Crystal; Case; Method; Remark; Result
interstitial H near the interface of Si3N4 on the polar faces of Al0.25Ga0.75N; 2.0 Å into the amorphous Si3N4 from interface 2, the N face, (000-1), of Al0.25Ga0.75N against Si3N4, bonded to 1 N at charge +1, bonded to 1 N at charge -1; HISS; "one site in one model; a metastable level in HSE06; includes a wider rearrangement of the stack; the defect moves or rebonds away from this site; the H stays a proton, with its electrons on the stack's own atoms; not converged with the cell's size; the same calculation in HSE06 missed its lab check"; 0/-1 trap level above the Al0.25Ga0.75N valence band edge 1.44 eV
Al vacancy near the interface of SiO2 on polar Al0.25Ga0.75N surfaces; d = 3.9 Å from interface 2 into Al0.25Ga0.75N, (000-1) N-face of Al0.25Ga0.75N abutting SiO2, NN: 4 N; DFT-r2SCAN; "one site in one model; a metastable level in HSE06; the defect moves or rebonds away from this site; not converged with the cell's size; the same calculation in HSE06 missed its lab check"; +3/+2 trap level above the Al0.25Ga0.75N valence band edge 0.64 eV
interstitial O near the interface of Al2O3 on Al0.25Ga0.75N(0001); 5.9 Å into the Al0.25Ga0.75N from interface 1, the Ga face, (0001), of Al0.25Ga0.75N against Al2O3, bonded to 1 Al + 3 Ga at charge +2, bonded to 1 Al + 2 Ga at charge -2; TASK; "one site in one model; includes a wider rearrangement of the stack; the defect moves or rebonds away from this site; the same calculation in HSE06 missed its lab check"; +2/0 trap level above the Al0.25Ga0.75N valence band edge 1.18 eV